DFT results

Formula & System & Functional & Remark & Electron capture barrier from Marcus theory (initial charge state 0) [eV] \\
\hline
diamond (C) & Au_C, total magnetic moment 3 μB for q = 0 and 2 μB for q = -1 & r2SCAN & the carrier changes its orbital on the way; such barriers missed their lab check, and real ones can be far lower & 2.11 \\